amorphous In-Ga oxide (In:Ga = 1:1), O atom (neighbours In at 2.09 Å (which has 6 O), In at 2.11 Å (6 O), In at 2.24 Å (5 O), In at 2.26 Å (6 O); 3.19 Å from the defect) at an O vacancy (charge +2; the missing O was bonded to 1 In and 2 Ga; nearest metals Ga at 1.9 Å, In at 2.5 Å, Ga at 2.7 Å, In at 3.4 Å and Ga at 3.5 Å) by LAK with a full core hole on r2SCAN geometries (remark: such values missed their lab check; a learned potential made the glass; includes a lasting rearrangement of the glass) => ΔE_onset (O K-edge XAS, relative to the same atom without the defect) 0.12 eV, shift of the intensity-weighted mean energy of the O K-edge absorption vs. the same atom with the defect absent 0.31 eV
non-crystalline In–Ga–Zn oxide with [In]:[Ga]:[Zn] = 4:1:1, O atom (of a hydroxyl; neighbours Zn at 2.05 Å (which has 4 O), In at 2.16 Å (6 O), In at 2.16 Å (6 O); H at 1.015 Å; 1.01 Å from the defect) at interstitial H (charge +1; as a hydroxyl; nearest metals Zn at 2.2 Å, Zn at 2.3 Å, In at 2.7 Å, In at 2.7 Å and In at 2.8 Å) by r2SCAN with half a core hole (remark: such values missed their lab check; a learned potential made the glass; includes a lasting rearrangement of the glass) => ΔE_onset (O K-edge XAS, relative to the same atom without the defect) 1.50 eV, shift of the intensity-weighted mean energy of the O K-edge absorption vs. the same atom with the defect absent 1.55 eV
non-crystalline In–Ga–Zn oxide with [In]:[Ga]:[Zn] = 1:2:1, O atom (of a hydroxyl; neighbours Zn at 1.94 Å (which has 4 O), Ga at 1.96 Å (5 O), Zn at 2.23 Å (5 O); H at 0.978 Å; 0.98 Å from the defect) at interstitial H (charge +1; as a hydroxyl; nearest metals Ga at 2.3 Å, Zn at 2.4 Å, Ga at 2.5 Å, Zn at 2.7 Å and Ga at 2.9 Å) by r2SCAN with half a core hole (remark: such values missed their lab check; a learned potential made the glass) => ΔE_onset (O K-edge XAS, relative to the same atom without the defect) 2.28 eV, shift of the intensity-weighted mean energy of the O K-edge absorption vs. the same atom with the defect absent 1.37 eV
a-InGaO (In:Ga = 3:1), O atom (of a hydroxyl; neighbours Ga at 1.91 Å (which has 4 O), In at 2.22 Å (6 O), In at 2.27 Å (6 O); H at 0.994 Å; 0.99 Å from the defect) at interstitial H (charge +1; as a hydroxyl; nearest metals Ga at 2.3 Å, In at 2.6 Å, In at 2.8 Å, In at 3.0 Å and In at 3.0 Å) by r2SCAN with a full core hole (remark: such values missed their lab check; a learned potential made the glass) => ΔE_onset (O K-edge XAS, relative to the same atom without the defect) 1.76 eV, shift of the intensity-weighted mean energy of the O K-edge absorption vs. the same atom with the defect absent 1.15 eV
non-crystalline In–Ga–Zn oxide with [In]:[Ga]:[Zn] = 1:1:4, O atom (neighbours Ga at 1.89 Å (which has 4 O), Zn at 1.91 Å (4 O), In at 2.13 Å (5 O); 2.3 Å from the defect) at an O vacancy (charge +2; the missing O was bonded to 1 In, 1 Ga and 1 Zn; nearest metals In at 2.3 Å, Zn at 2.5 Å, Ga at 2.7 Å, In at 3.4 Å and In at 3.5 Å) by LAK with a full core hole on r2SCAN geometries (remark: such values missed their lab check; a learned potential made the glass) => ΔE_onset (O K-edge XAS, relative to the same atom without the defect) -0.19 eV, shift of the intensity-weighted mean energy of the O K-edge absorption vs. the same atom with the defect absent 0.04 eV
amorphous InGaZnO4 of low density (4.75 g/cm³), O atom (neighbours Zn at 1.89 Å (which has 3 O), Ga at 1.92 Å (4 O), Ga at 2.13 Å (5 O), In at 2.22 Å (5 O); 1.81 Å from the defect) at an O vacancy (charge +2; the missing O was bonded to 1 In, 1 Ga and 2 Zn; nearest metals Zn at 2.0 Å, Ga at 2.1 Å, Zn at 2.1 Å, In at 2.9 Å and Zn at 3.1 Å) by r2SCAN with half a core hole (remark: such values missed their lab check; a learned potential made the glass) => ΔE_onset (O K-edge XAS, relative to the same atom without the defect) 0.82 eV, shift of the intensity-weighted mean energy of the O K-edge absorption vs. the same atom with the defect absent 0.35 eV
a-InZnO (In:Zn = 1:1), O atom (neighbours Zn at 1.93 Å (which has 4 O), In at 2.08 Å (5 O), Zn at 2.12 Å (4 O), In at 2.24 Å (6 O); 2.93 Å from the defect) at an O vacancy (charge +2; the missing O was bonded to 1 In and 3 Zn; nearest metals Zn at 2.3 Å, Zn at 2.3 Å, Zn at 2.5 Å, In at 2.5 Å and Zn at 3.0 Å) by LAK with a full core hole on r2SCAN geometries (remark: such values missed their lab check; a learned potential made the glass) => ΔE_onset (O K-edge XAS, relative to the same atom without the defect) -0.07 eV, shift of the intensity-weighted mean energy of the O K-edge absorption vs. the same atom with the defect absent 0.13 eV
amorphous In-Zn oxide (In:Zn = 1:3), hydroxyl's O at interstitial H (charge +1) by r2SCAN with a full core hole (remark: such values missed their lab check; a learned potential made the glass; some sites include a lasting rearrangement of the glass) => O K-edge onset shift relative to the same atom without the defect, averaged over 15 sites 1.68 eV, O K-edge XANES onset shift vs. the same atom without the defect (min of 15 sites) 1.10 eV, highest value over 15 sites of the oxygen K-edge X-ray absorption onset shift, referenced to the same atom without the defect 1.94 eV, O K-edge NEXAFS onset shift scatter (1σ, N = 15 sites) 0.24 eV, mean shift of the O K-edge absorption onset for the 3 sites coordinated by 1 In and 2 Zn, relative to the same atom in the defect-free structure 1.83 eV, shift of the onset of the O K-edge absorption (relative to the same atom without the defect, mean over the 9 sites where it's bonded to 3 Zn) 1.75 eV
non-crystalline In–Ga–Zn oxide with [In]:[Ga]:[Zn] = 2:1:1, O atom (of a hydroxyl; neighbours Zn at 2.01 Å (which has 4 O), In at 2.29 Å (6 O), In at 2.40 Å (5 O); H at 0.993 Å; 0.99 Å from the defect) at interstitial H (charge +1; as a hydroxyl; nearest metals Zn at 2.3 Å, Zn at 2.3 Å, In at 2.6 Å, Ga at 2.8 Å and In at 3.0 Å) by r2SCAN with half a core hole (remark: such values missed their lab check; a learned potential made the glass) => ΔE_onset (O K-edge XAS, relative to the same atom without the defect) 1.80 eV, shift of the intensity-weighted mean energy of the O K-edge absorption vs. the same atom with the defect absent 1.75 eV
non-crystalline In–Ga–Zn oxide with [In]:[Ga]:[Zn] = 3:1:2, O atom (of a hydroxyl; neighbours Zn at 2.14 Å (which has 5 O), In at 2.15 Å (6 O), In at 2.57 Å (6 O); H at 0.979 Å; 0.98 Å from the defect) at interstitial H (charge +1; as a hydroxyl; nearest metals Zn at 2.4 Å, In at 2.5 Å, In at 2.7 Å, Ga at 3.0 Å and In at 3.0 Å) by r2SCAN with a full core hole (remark: such values missed their lab check; a learned potential made the glass) => ΔE_onset (O K-edge XAS, relative to the same atom without the defect) 1.82 eV, shift of the intensity-weighted mean energy of the O K-edge absorption vs. the same atom with the defect absent 0.89 eV
non-crystalline In–Ga–Zn oxide with [In]:[Ga]:[Zn] = 5:1:6, O atom (of a hydroxyl; neighbours In at 2.15 Å (which has 6 O), In at 2.19 Å (6 O), In at 2.37 Å (5 O); H at 0.971 Å; 0.97 Å from the defect) at interstitial H (charge +1; as a hydroxyl; nearest metals In at 2.6 Å, In at 2.6 Å, In at 2.7 Å, In at 2.8 Å and Zn at 3.5 Å) by LAK with a full core hole on r2SCAN geometries (remark: such values missed their lab check; a learned potential made the glass; includes a lasting rearrangement of the glass) => ΔE_onset (O K-edge XAS, relative to the same atom without the defect) 2.08 eV, shift of the intensity-weighted mean energy of the O K-edge absorption vs. the same atom with the defect absent 1.18 eV
amorphous In2O3, O atom (neighbours In at 2.04 Å (which has 5 O), In at 2.07 Å (5 O), In at 2.16 Å (5 O); 2.89 Å from the defect) at an O vacancy (charge 0; the missing O was bonded to 4 In; nearest metals In at 1.6 Å, In at 2.1 Å, In at 2.1 Å and In at 2.7 Å) by LAK with a full core hole on r2SCAN geometries (remark: such values missed their lab check; a learned potential made the glass; it may ionize in a larger cell) => ΔE_onset (O K-edge XAS, relative to the same atom without the defect) -0.31 eV, shift of the intensity-weighted mean energy of the O K-edge absorption vs. the same atom with the defect absent 0.11 eV
non-crystalline In–Ga–Zn oxide with [In]:[Ga]:[Zn] = 2:1:2, O atom (neighbours Zn at 1.96 Å (which has 4 O), In at 2.08 Å (5 O), In at 2.09 Å (6 O); 3.01 Å from the defect) at an O vacancy (charge 0; the missing O was bonded to 1 In and 2 Ga; nearest metals Ga at 1.6 Å, Ga at 1.6 Å, In at 2.7 Å, Ga at 3.2 Å and Zn at 3.3 Å) by r2SCAN with a full core hole (remark: such values missed their lab check; a learned potential made the glass) => ΔE_onset (O K-edge XAS, relative to the same atom without the defect) -0.16 eV, shift of the intensity-weighted mean energy of the O K-edge absorption vs. the same atom with the defect absent 0.07 eV
non-crystalline In–Ga–Zn oxide with [In]:[Ga]:[Zn] = 4:2:3, O atom (neighbours Zn at 1.95 Å (which has 5 O), In at 2.04 Å (5 O), In at 2.12 Å (6 O); 2.78 Å from the defect) at an O vacancy (charge 0; the missing O was bonded to 4 In; nearest metals In at 2.2 Å, In at 2.2 Å, In at 2.4 Å, In at 2.4 Å and In at 3.1 Å) by r2SCAN with half a core hole (remark: such values missed their lab check; a learned potential made the glass) => ΔE_onset (O K-edge XAS, relative to the same atom without the defect) -1.08 eV, shift of the intensity-weighted mean energy of the O K-edge absorption vs. the same atom with the defect absent 0.00 eV
non-crystalline In–Ga–Zn oxide with [In]:[Ga]:[Zn] = 1:1:2, O atom (neighbours Zn at 1.92 Å (which has 4 O), In at 2.13 Å (5 O), Ga at 2.16 Å (4 O), In at 2.21 Å (6 O); 2.45 Å from the defect) at an O vacancy (charge 0; the missing O was bonded to 2 Ga and 1 Zn; nearest metals Ga at 1.6 Å, Ga at 1.6 Å, Zn at 2.4 Å, Zn at 3.2 Å and Zn at 3.6 Å) by r2SCAN with a full core hole (remark: such values missed their lab check; a learned potential made the glass) => ΔE_onset (O K-edge XAS, relative to the same atom without the defect) 0.15 eV, shift of the intensity-weighted mean energy of the O K-edge absorption vs. the same atom with the defect absent -0.20 eV
amorphous In-Ga-Zn oxide (In:Ga:Zn = 3:1:1), O atom (neighbours Ga at 1.88 Å (which has 4 O), Zn at 2.17 Å (4 O), In at 2.20 Å (6 O), In at 2.23 Å (5 O); 2.69 Å from the defect) at an O vacancy (charge +2; the missing O was bonded to 3 In and 1 Ga; nearest metals Ga at 2.1 Å, In at 2.5 Å, In at 2.5 Å, In at 2.7 Å and In at 3.3 Å) by r2SCAN with half a core hole (remark: such values missed their lab check; a learned potential made the glass) => ΔE_onset (O K-edge XAS, relative to the same atom without the defect) -0.40 eV, shift of the intensity-weighted mean energy of the O K-edge absorption vs. the same atom with the defect absent -0.13 eV